orthorhombic Mo<sub>2</sub>SSe<sub>3</sub> [Imm2] by LDA -> conduction-band effective mass 0.54 m₀